Simulation summary

Formula & Space group & Case & Method & Calculated smallest direct gap [eV] \\
\hline
Na2InYI6 & R3 & on the lattice of Na2InBiI6 & DD-PBE0 & 4.281 \\